Simulation summary

PBE+D3(BJ) gives Te-site I (I_Te) (site 1 of 5) in ordered HfSe0.75Te1.25 in P3m1, trigonal (on 1 of 15 sublattice sites) a density of states within about 0.4 eV of the Fermi energy of 0.271 states/eV per atom.
MS2 gives Sr4Hf4Pb4BiAs in P1, triclinic a density of states within about 0.4 eV of the Fermi energy of 0.644 states/eV per atom.
DFT-PBE predicts that a neutral Li vacancy (V_Li) (13-fold site) in Li15Si4 in I-43d, cubic (38-atom supercell) (remark: doubtful) has a density of states within about 0.4 eV of the Fermi energy of 0.299 states/eV per atom.
DFT-PBE gives neutral interstitial B (B_i) in gallium-I (32-atom supercell) a density of states within about 0.4 eV of the Fermi energy of 0.308 states/eV per atom.
DFT (LDA) predicts that a neutral P vacancy in InSnPBr in R3m (28-atom cell) has a density of states within about 0.4 eV of the Fermi energy of 0.310 states/eV per atom.
DFT-PBEsol predicts that Ag substituting for Ru in Heusler TiAlRu2 in Fm-3m (1 in 16) (remark: doubtful: the average over energy may be far from the value at the Fermi level itself, and can even change the other way) has a density of states within about 0.4 eV of the Fermi energy of 0.554 states/eV per atom.
DFT-r2SCAN predicts that FeB-type TiSi in Pnma has a density of states within about 0.4 eV of the Fermi energy of 0.372 states/eV per atom.
DFT-PBEsol predicts that Ni-site Fe (Fe_Ni) in RuNiAl2 in P4/mmm, tetragonal (12.5% Fe doping) has a density of states within about 0.4 eV of the Fermi energy of 0.464 states/eV per atom.